First-principles data

interstitial H in amorphous In-Ga-Zn oxide (In:Ga:Zn = 2:1:1), 171-atom sample no. 3 by r2SCAN + transition-state theory (remark: a learned potential made the glass; not checked against measurements) => D(H⁺)/D(D⁺) at 100 °C 2.5, D(H⁺)/D(D⁺) at 200 °C 2.1, D(H⁺)/D(D⁺) at 300 °C 1.8, D(H⁺)/D(D⁺) at 400 °C 1.7
amorphous In-Ga oxide (In:Ga = 3:1), O atom (bonded to 2 In and 1 Ga at 1.84 to 2.15 Å) (the higher in coupling of 2 such), defect-free, quenched sample 3 by LAK on r2SCAN geometries (remark: such values missed their lab check; a learned potential made the glass) => NQCC C_Q for ¹⁷O 4.58 MHz
clean tungsten (110) surface, ordered monolayer of the amine C18H39N (R-NH2 → RNH2*, R = octadecyl) by optB88-vdW on rev-vdW-DF2 geometries (remark: this kind of calculation missed its lab check) => surface coverage that minimizes the energy per molecule (out of 3.54, 4.04 and 4.72) 3.54 molecules/nm²
B1-phase GaN with Mg occupying 33.3% and Nb occupying 16.7% of cation sites, stress-free, one quasi-random Ga24Mg16Nb8N48 cell by r2SCAN+rVV10 => Ga effective coordination number 5.6, average bond length l$_{av}$ of Ga 2.112 Å, Nb effective coordination number 5.4, average bond length l$_{av}$ of Nb 2.075 Å, Mg effective coordination number 5.9, average bond length l$_{av}$ of Mg 2.193 Å
a-InGaZnO (In:Ga:Zn = 4:2:3), O atom (bonded to 2 In and 1 Ga; 3.89 Å from the defect) at an O vacancy (charge +2; the missing O was bonded to 1 In, 1 Ga and 2 Zn; nearest metals Zn at 2.1 Å, In at 2.5 Å, Ga at 2.6 Å, Zn at 2.7 Å and Zn at 3.5 Å) by LAK on r2SCAN geometries (remark: such values missed their lab check; a learned potential made the glass; includes a lasting rearrangement of the glass) => NQCC C_Q for ¹⁷O 3.61 MHz
CH$_3$C(CH)NCHCHNC(CH$_2$)CH$_3$(ads) on NiAl(110) with Al/Ni termination by rev-vdW-DF2 => shortest C-Ni distance (adsorbate C, surface Ni) 2.00 Å, shortest C-Al distance (adsorbate C, surface Al) 2.13 Å, shortest N-Al distance (adsorbate N, surface Al) 1.88 Å, maximum C-C bond length within the adsorbate 1.50 Å, maximum C–N bond distance in the adsorbate 1.42 Å
an antiparallel bilayer of HfSe2 sliding from AbC AcB to AbC BaC stacking, at +2% biaxial strain, sites lettered from the bottom, anions in capitals by optB86b-vdW (remark: not checked against measurements; sensitive to the choice of valence shells) => energy per unit area required to separate the layers 20.29 meV/Å², potential energy barrier for sliding one layer over the other 13.61 meV per unit cell, sliding barrier per area ΔE/A 1.086 meV/Å², ideal interlayer shear strength 250 MPa
Al(CH3CH(CH2)CH3)(CH2CHCH2) adsorbed on Al/Ir-terminated IrAl(110) by optB88-vdW//rev-vdW-DF2 (remark: the same calculation in rev-vdW-DF2 missed its lab check) => reaction energy of formation from solid aluminum, gaseous CH$_4$ and gaseous H$_2$ 2.88 eV